Calculated properties

Q: What does LAK on r2SCAN geometries give for an O atom (bonded to 1 In, 1 Ga and 2 Zn; 3.39 Å from the defect) at interstitial H (charge -1; as a hydroxyl; nearest metals Ga at 2.6 Å, In at 2.9 Å, In at 3.0 Å, Ga at 3.8 Å and Zn at 3.8 Å) in low-density a-InGaZnO4 (ρ = 4.75 g/cm³) (remark: such values missed their lab check; a learned potential made the glass; metals trap two of the electrons, and in HSE06 such forms are almost never as stable as charge +1)?
A: The C_Q (e²qQ/h) of ¹⁷O is 1.42 MHz.